Computed values

r2SCAN gives polar orthorhombic (Pca21) ZrO2 with Y on 6.25% of the cation sites and Mo on 3.12% of the cation sites (stress-free, one quasi-random Zr29Y2MoO64 cell, single domain, axis 1 the long one and 3 along the polarization as counted from fluorite) (remark: not checked against measurements) an elastic constant C44 of 81 GPa, an elastic constant C55 of 71 GPa and an elastic constant C66 of 111 GPa.
r2SCAN gives Be-substituted polar orthorhombic HfO2 with Be on 3.12% of cation sites and 1.56% of the O sites vacant to compensate it (single-domain (111) epitaxial film at -2% in-plane biaxial strain, single Hf31BeO63 SQS, 1 ∥ long axis, 3 ∥ polarization defined relative to the fluorite phase) (remark: not checked against measurements) an elastic constant C44 of 95 GPa, an elastic constant C55 of 99 GPa and an elastic constant C66 of 135 GPa.
r2SCAN predicts that polar orthorhombic (Pca21) ZrO2 with Ba on 3.12% of the cation sites and Mo on 3.12% of the cation sites (unstressed, one Zr30BaMoO64 special quasi-random structure, single-domain, long axis labelled 1, positive 3 along the polarization relative to the fluorite parent phase) (remark: not checked against measurements) has an elastic constant C44 of 75 GPa, an elastic constant C55 of 56 GPa and an elastic constant C66 of 96 GPa.
r2SCAN gives polar orthorhombic (Pca21) ZrO2 with Mg on 3.12% of the cation sites, compensating vacancies on 1.56% of the O sites and uncompensated vacancies on 3.12% of the O sites (stress-free, one quasi-random Zr31MgO61 cell, single domain, axis 1 the long one and 3 along the polarization as counted from fluorite) (remark: not checked against measurements) an elastic constant C44 of 71 GPa, an elastic constant C55 of 68 GPa and an elastic constant C66 of 103 GPa.
r2SCAN predicts that polar orthorhombic (Pca21) ZrO2 with Zn on 6.25% of the cation sites and Mo on 6.25% of the cation sites (unstressed, one Zr28Zn2Mo2O64 special quasi-random structure, single-domain, long axis labelled 1, positive 3 along the polarization relative to the fluorite parent phase) (remark: not checked against measurements) has an elastic constant C44 of 74 GPa, an elastic constant C55 of 58 GPa and an elastic constant C66 of 93 GPa.
r2SCAN gives polar orthorhombic (Pca21) HfO2 with Sr on 6.25% of the cation sites and W on 6.25% of the cation sites (unstressed, one Hf28Sr2W2O64 special quasi-random structure, single-domain, long axis labelled 1, positive 3 along the polarization relative to the fluorite parent phase) (remark: not checked against measurements) an elastic constant C44 of 86 GPa, an elastic constant C55 of 76 GPa and an elastic constant C66 of 115 GPa.
r2SCAN+rVV10 gives Pca2₁ Hf0.5Zr0.5O2 with 6.25% Sn on the cation sites (single-domain (111) epitaxial film at -2% in-plane biaxial strain, single Hf15Zr15Sn2O64 SQS, 1 ∥ long axis, 3 ∥ polarization defined relative to the fluorite phase) (remark: not checked against measurements) an elastic constant C44 of 97 GPa, an elastic constant C55 of 102 GPa and an elastic constant C66 of 142 GPa.
HSE06 gives Pca2₁ Hf0.75Zr0.25O2 with 3.12% Si on the cation sites (unstressed, one Hf23Zr8SiO64 special quasi-random structure, single-domain, long axis labelled 1, positive 3 along the polarization relative to the fluorite parent phase) (remark: not checked against measurements) an elastic constant C44 of 88 GPa, an elastic constant C55 of 67 GPa and an elastic constant C66 of 113 GPa.